Computed values

Q: What does DFT-r2SCAN give for MoPt6In in P4/mmm?
A: The indium 5p occupation number per atom is 2.1 and the occupied In 5p band center relative to the Fermi level is -4.97 eV.

Task: estimate the r2SCAN+U+rVV10 result for MoCoPoO6 in P21212.
Answer: oxygen 2p occupation number per atom 4.9 and normalized first moment of the occupied O 2p projected density of states about the VBM -3.32 eV

Q: What does r2SCAN+rVV10 give for In2SiSe3 in P-1?
A: The indium 5s occupation number per atom is 1.7, the normalized first moment of the occupied In 5s projected density of states about the VBM is -3.93 eV, the indium 5p occupation number per atom is 1.2, the silicon 3p occupation number per atom is 2.3, the selenium 4p occupation number per atom is 4.4 and the normalized first moment of the occupied Se 4p projected density of states about the VBM is -3.59 eV.

Task: estimate the DFT-r2SCAN result for Y4Ni2Ge4Bi in C2/m.
Answer: germanium 4p occupation number per atom 3.1, occupied Ge 4p band center relative to the Fermi level -2.97 eV, bismuth 6s occupation number per atom 1.7, occupied Bi 6s band center relative to the Fermi level -11.28 eV, bismuth 6p occupation number per atom 3.3 and occupied Bi 6p band center relative to the Fermi level -3.30 eV

Q: What does r2SCAN+U give for CoZnGeO4 in Cmcm?
A: The germanium 4p occupation number per atom is 1.0, the normalized first moment of the occupied Ge 4p projected density of states about the VBM is -5.13 eV, the oxygen 2p occupation number per atom is 5.2 and the normalized first moment of the occupied O 2p projected density of states about the VBM is -3.53 eV.

Q: What does DFT-r2SCAN give for Cs2LiNp3O12 in R-3m?
A: The oxygen 2p occupation number per atom is 4.4 and the normalized first moment of the occupied O 2p projected density of states about the VBM is -2.42 eV.

Task: estimate the r2SCAN+rVV10 result for WMoSe3S in P3m1.
Answer: sulfur 3p occupation number per atom 4.3 and normalized first moment of the occupied S 3p projected density of states about the VBM -4.20 eV

Q: What does DFT-r2SCAN give for Ru2NiCeB2 in Cmmm?
A: The ruthenium 4d occupation number per atom is 7.2, the occupied Ru 4d band center relative to the Fermi level is -2.84 eV, the boron 2p occupation number per atom is 2.4 and the occupied B 2p band center relative to the Fermi level is -3.87 eV.

Q: What does DFT-r2SCAN give for zinc hexafluorozirconate (ZnZrF6) in Fm-3m?
A: The zinc 3d occupation number per atom is 10, the normalized first moment of the occupied Zn 3d projected density of states about the VBM is -2.11 eV, the zirconium 4d occupation number per atom is 1.5, the normalized first moment of the occupied Zr 4d projected density of states about the VBM is -3.07 eV, the fluorine 2p occupation number per atom is 5.6 and the normalized first moment of the occupied F 2p projected density of states about the VBM is -2.14 eV.

Task: estimate the DFT-r2SCAN result for Ga6MnY in P4/mmm.
Answer: gallium 4p occupation number per atom 2.2 and occupied Ga 4p band center relative to the Fermi level -3.86 eV

Task: estimate the r2SCAN+rVV10 result for Pu3CrK3S8 in R-3m.
Answer: potassium 3p occupation number per atom 6.0, occupied K 3p band center relative to the Fermi level -14.19 eV, chromium 3d occupation number per atom 4.6, occupied Cr 3d band center relative to the Fermi level -2.63 eV, plutonium 6d occupation number per atom 2.1 and plutonium 5f occupation number per atom 5.2

Q: What does DFT-r2SCAN give for Mg2YLa in P4/mmm?
A: The lanthanum 5d occupation number per atom is 2.9, the occupied La 5d band center relative to the Fermi level is -1.20 eV, the lanthanum 4f occupation number per atom is 0.1, the occupied La 4f band center relative to the Fermi level is -0.68 eV, the yttrium 4d occupation number per atom is 2.3 and the occupied Y 4d band center relative to the Fermi level is -1.09 eV.